At the r2SCAN level, tetragonal FeMnPdRh (space group I-4m2, tetragonal) (9 GPa) (remark: doubtful: it relaxed to a cell whose proportions differ from the given one's by over 8%) shows a magnetic moment per atom of 0.09 μB per atom.

At the r²SCAN+D3(BJ) level, hexagonal GaTe (space group P63/mmc, hexagonal) (6 GPa) shows a mean density of states in a window of roughly ±0.2 eV centred on EF of 0.013 states/eV per atom.